Sc2Hf2O7 (scandium hafnium oxide) (C2/m) was studied in r2SCAN+D3(BJ)-ATM, where its hole mass (harmonic mean over directions) equals 2.026 m_e.
Within rVV10, Zr2TiSe3Te3 (P3m1) (remark: without LO-TO splitting) is found to have a highest zone-center phonon of 245 cm⁻¹.
the Sr-Mg-Sn compound SrMg2Sn2 (I4/mmm) (+1.2% uniaxial strain along [110]) was studied in r²SCAN, where its mean transverse strain equals -0.352 %.
Within r2SCAN+D3(BJ), 1T-stannic selenide (remark: without LO-TO splitting) is found to have a highest zone-center phonon of 251 cm⁻¹.
Within GGA-PBEsol, Hf2RuPd (P4/mmm) is found to have an elastic Debye temperature of 265.6 K.
Within optB86b-vdW, AgCuNi2O4 (P-6m2) (remark: doubtful: it includes the strain energy of another functional's geometry) is found to have a formation energy of -0.81 eV per atom.
Within GGA-PBEsol, La2AuGe (lanthanum gold germanide) (Amm2) is found to have a volume of 26.6 Å³ per atom.
Within DD-r2SCANH+SOC, NaAgCaSnS4 (I-4) is found to have a calculated smallest direct gap of 3.435 eV.
Within HSE, the Ti-Pd-Sn compound TiPd2Sn (P4/mmm) (remark: doubtful: it includes the strain energy of another functional's geometry) is found to have a formation energy of -0.67 eV per atom.
the Ta-Mo-Au compound TaMoAu (Cmmm) was studied in vdW-DF-cx, where its density of states within about 0.4 eV of the Fermi level equals 0.670 states/eV per atom.
Within r²SCAN, the Zr-In-Al compound ZrIn2Al (I4/mmm) (on the lattice of ZrIn2Ga) is found to have a phonon-limited resistivity at 300 K of 10.9 μΩ cm.
the Sc-Co-Ga compound Sc3Co2Ga (P4/mmm) (-3.6% uniaxial strain along [001]) was studied in GGA-PBEsol, where its lowest optical phonon at the zone centre (negative if imaginary) equals 95.12 cm⁻¹.